Simulation summary

| Formula | Space group | System | Method | Remark | E_rel (reference: Pm ordering, 60% unlike pairs) [meV atom⁻¹] |
|---|---|---|---|---|---|
| Hf2S2SeTe | Pm | Pm chemical order, 40% hetero-pairs | BEEF-vdW | doubtful: it includes the strain energy of another functional's geometry | -9.529 |